Calculated properties

triclinic Ir2Rh5Ta4Hf2Sb7 (No. 1), interstitial He atom / r²SCAN (remark: in a cell of 20 atoms) / volume that one added He atom takes up 2.2 Å³
monoclinic Zr10Hf2YC8O8 (No. 12), interstitial He atom / r²SCAN / volume that one added He atom takes up 2.4 Å³